Simulation summary

Calculations on Si(CH3)(N(CH3)2) adsorbed on Mo(110) with optB88-vdW//rev-vdW-DF2 (remark: the same calculation in rev-vdW-DF2 missed its lab check) yield a ΔEf [CH4(g)/SiH4(g)/NH3(g)/H2(g) reference] of -0.24 eV. With RPBE//rev-vdW-DF2, we obtain for EtCp adsorbed on Al/Co-terminated CoAl(110) (remark: the same calculation in rev-vdW-DF2 missed its lab check) an E_f (vs. CH4(g), H2(g)) of 7.88 eV. With RPBE//rev-vdW-DF2, we obtain for CH2CCCHCHC on Rh(211) (remark: the same calculation in rev-vdW-DF2 missed its lab check) an E_f (vs. CH4(g), H2(g)) of 7.75 eV. Calculations on Ru(CH3NC(CH3)NCH2)(Me-amd) adsorbed on Ru(0001) (Me-amd: N,N'-dimethylacetamidinate) with optB88-vdW//rev-vdW-DF2 (remark: the same calculation in rev-vdW-DF2 missed its lab check) yield an E_f (vs. Ru(s), CH4(g), NH3(g), H2(g)) of 6.58 eV. With hybrid DFT (HSE06), we obtain for an O vacancy holding one H in amorphous InGaZnO4 of low density (4.75 g/cm³) (mean over 3 sites with 3 In around the site, Fermi level at the conduction band minimum, against ½O2 and ½H2) (remark: a learned potential made the glass; not checked against measurements; some of its traps are shallow in r2SCAN, and may ionise in a larger cell) a formation energy at charge -1 of 4.04 eV. Calculations on HCOO on Ir(211) with rev-vdW-DF2 (remark: this method missed its lab check) yield a formation energy taking H2O(g), CH4(g) and H2(g) as reference states of 0.42 eV.